Calculated properties

| Compound | Space group | Method | Computed smallest valence-to-conduction band gap at the same k-point [eV] |
|---|---|---|---|
| F6 Pb1 Zn1 | R-3, No. 148 | sX-LDA | 4.447 |